Simulation summary

With ωB97M-V//ωB97X-D3(BJ), we obtain for the gas-phase dissociation CH2FCHF2⁺ → CH2FCF2 + H⁺ (parent molecule: 1,1,2-trifluoroethane) (remark: not checked against measurements) a dissociation energy at 0 K of 6.37 eV.
Calculations on the reaction RhCl(CO)$_{2}$* + Al* → Rh(CO)$_{2}$* + AlCl* on the Rh(111) surface with optB88-vdW//rev-vdW-DF2 (remark: the same calculation in rev-vdW-DF2 missed its lab check; the saddle is only one stage's, and another may be higher; DFT didn't follow the whole path) yield an activation barrier from the separately adsorbed reactants of 0.19 eV.
With transition-state theory on r2SCAN+rVV10, we obtain for the reaction [C6H13S]* + HfCp(NMe2)3 → NMe2* + [C6H13S]Hf(C5H5)(NMe2)2 (HfCp(NMe2)3 = (cyclopentadienyl)tris(dimethylamido)hafnium) at a full inhibitor layer of hexanethiol (bound by HexSH + OH* → C6H13S* + H2O; 4.2 per nm²) on amorphous HfO2 with 6.7 OH per nm² (1.19 nm² cell, gas at 10 Pa) (remark: not checked against measurements; a higher saddle may lie on the way; from a constrained structure, not a true saddle; in the adsorbed product the ligand only bridges to the surface; one patch of a glass that a learned potential made; other bonds change too; the separated products may be too high; with estimated vibrations) a log10 of the net rate per site in s⁻¹, ignoring competing reactions (150 °C) of -33.5, a log10 of the net rate per site in s⁻¹, ignoring competing reactions (250 °C) of -28.5 and a log10 of the net rate per site in s⁻¹, ignoring competing reactions (350 °C) of -25.1.
Calculations on the gas-phase reaction TiCl3(Me-amd) → TiCl3 + Me-amd (Me-amd: N,N'-dimethylacetamidinato) with ωB97M-V//PBE0-D3(BJ) (remark: not checked against measurements; unsure, as CCSD(T) disagrees) yield a bond dissociation enthalpy at 298 K of 322.0 kJ/mol, a Gibbs energy of reaction at 298 K and 1 bar of 270 kJ/mol, a Gibbs energy of reaction at 500 K and 1 bar of 233 kJ/mol and a Gibbs energy of reaction at 700 K and 1 bar of 196 kJ/mol.
With r2SCAN+rVV10, we obtain for one He atom in non-crystalline Al$_{2}$SiO$_{5}$ (at one cell's bottleneck, in a ring of 3 Al, 3 Si and 6 O atoms, centred 1.71 Å from the nearest atom of the undisturbed glass, closest contact He to O 2.24 Å, at the transition state) (remark: a learned potential made the glass) a Bader charge of He of -0.03 e, a largest displacement of an atom of the glass of 0.56 Å and a strain energy of the glass of 0.23 eV.
Calculations on Ge-alloyed polar Pca2₁ Hf$_{0.25}$Zr$_{0.75}$O$_{2}$ with Ge on 3.12% of cation sites (stress-free, one quasi-random Zr24Hf7GeO64 cell) with hybrid DFT (HSE06) (remark: not checked against measurements) yield a theoretical band gap (counting any defect levels) of 5.57 eV.
With r2SCAN+rVV10, we obtain for a Cl atom (bonded to Ta of the surface) of reacted SiMe3Cl (split into C3H9Si (on Ta) and Cl (on Ta)) on bare cubic TaN(100), distorted (coverage 0.65 per nm²) (remark: the thin slab distorts; the surface is metastable, as it has a lower form; other products may be lower) a bond length Cl-Ta (to the surface) of 2.40 Å and a height above the adsorbate-free surface's top heavy atom of 1.9 Å.
Calculations on the surface reaction SiH$_{4}$* + Cl* → SiH$_{3}$* + HCl* on the Si-terminated NbSi$_{2}$(10$\bar{1}$2) surface with optB88-vdW//rev-vdW-DF2 (remark: not checked against measurements) yield a reaction energy (each species adsorbed separately) of 1.04 eV.